| formula | symmetry | functional | formation energy [eV per atom] |
|---|---|---|---|
| TaZrC$_2$ | R$\bar{3}$m | MACE-MPA-0 (machine-learned potential) | -0.83 |